With r²SCAN, we obtain for AlAu$_2$Sc in Fm$\bar{3}$m (remark: metallic, and in good metals electrons carry most of the heat) a Wiedemann–Franz electronic thermal conductivity at 300 K of 18 W/(m·K), a Pugh's ductility index (B/G) of 5.77, a longitudinal wave velocity of 3.80 km/s, a shear wave velocity of 1.43 km/s, an average acoustic velocity of 1.62 km/s, a Debye temperature of 185 K and a minimum lattice thermal conductivity of 0.55 W/(m·K).
With r²SCAN, we obtain for Cu$_2$ZrP$_2$ in P$\bar{3}$m1 (remark: metallic, and in good metals electrons carry most of the heat) a Wiedemann–Franz electronic thermal conductivity at 300 K of 33 W/(m·K), a Pugh's ductility index (B/G) of 2.05, a longitudinal wave velocity of 6.13 km/s, a shear wave velocity of 3.33 km/s, an average acoustic velocity of 3.72 km/s, a Debye temperature of 445 K and a minimum lattice thermal conductivity of 1.1 W/(m·K).
Calculations on Zr$_3$HfN in Pm$\bar{3}$m with r²SCAN (remark: metallic, and in good metals electrons carry most of the heat) yield a Wiedemann–Franz electronic thermal conductivity at 300 K of 24 W/(m·K), a Pugh's ductility index (B/G) of 1.84, a longitudinal wave velocity of 5.45 km/s, a shear wave velocity of 3.06 km/s, an average acoustic velocity of 3.41 km/s, a Debye temperature of 381 K and a minimum lattice thermal conductivity of 0.91 W/(m·K).
Calculations on Sn$_4$Ni$_3$ in R$\bar{3}$m with r²SCAN (remark: metallic, and in good metals electrons carry most of the heat) yield a Wiedemann–Franz electronic thermal conductivity at 300 K of 100 W/(m·K), a Pugh's ductility index (B/G) of 2.05, a longitudinal wave velocity of 4.66 km/s, a shear wave velocity of 2.53 km/s, an average acoustic velocity of 2.82 km/s, a Debye temperature of 319 K and a minimum lattice thermal conductivity of 0.78 W/(m·K).
Calculations on Al$_2$Pd$_5$U in I4/mmm with r²SCAN (remark: metallic, and in good metals electrons carry most of the heat) yield a PBEsol Wiedemann-Franz electronic thermal conductivity κ$_{el}$ at 300 K of 37 W/(m·K), a Pugh's ductility index (B/G) of 2.85, a longitudinal wave velocity of 4.53 km/s, a shear wave velocity of 2.21 km/s, an average acoustic velocity of 2.49 km/s, a Debye temperature of 293 K and a minimum lattice thermal conductivity of 0.78 W/(m·K).
With r²SCAN, we obtain for inverse perovskite AlSc$_3$N (remark: metallic, and in good metals electrons carry most of the heat) a Wiedemann–Franz electronic thermal conductivity at 300 K of 33 W/(m·K), a Pugh's ductility index (B/G) of 1.24, a longitudinal wave velocity of 8.40 km/s, a shear wave velocity of 5.24 km/s, an average acoustic velocity of 5.77 km/s, a Debye temperature of 667 K and a minimum lattice thermal conductivity of 1.6 W/(m·K).
Calculations on FeCrV$_2$ in Fm$\bar{3}$m with r²SCAN (remark: metallic, and in good metals electrons carry most of the heat) yield a PBEsol Wiedemann-Franz electronic thermal conductivity κ$_{el}$ at 300 K of 53 W/(m·K), a Pugh's ductility index (B/G) of 1.18, a longitudinal wave velocity of 5.93 km/s, a shear wave velocity of 3.74 km/s, an average acoustic velocity of 4.12 km/s, a Debye temperature of 525 K and a minimum lattice thermal conductivity of 1.4 W/(m·K).
With r²SCAN, we obtain for SnPt$_5$P in P4/mmm (remark: metallic, and in good metals electrons carry most of the heat) a κ$_e$ at 300 K (Wiedemann–Franz, PBEsol+SOC) of 19 W/(m·K), a Pugh's ductility index (B/G) of 5.31, a longitudinal wave velocity of 4.05 km/s, a shear wave velocity of 1.57 km/s, an average acoustic velocity of 1.78 km/s, a Debye temperature of 211 K and a minimum lattice thermal conductivity of 0.63 W/(m·K).